DFT results

When LuCuHfS4 (space group #91) is calculated with HSE06, the computed smallest direct band-gap energy E_g,dir is 1.09 eV and the computed E_g^SOC is 1.07 eV.